## monoclinic HfO2 (space group P21/c), Mg on Hf's site next to interstitial Cu, charge +2, spin 1/2, about C1 symmetry, nucleus: Cu with 4 O at 1.81 to 1.84 Å, 1 Mg at 2.49 Å and 1 Hf at 2.65 Å, part of the defect, 3.57 Å from the atom with the most spin
r²SCAN on HSE06 geometries results
remark: transition-metal guests' couplings missed their lab check
isotropic ⁶³Cu hyperfine coupling a: -10.7 MHz
axial ⁶³Cu hyperfine coupling b (A∥ = a + 2b): 1.02 MHz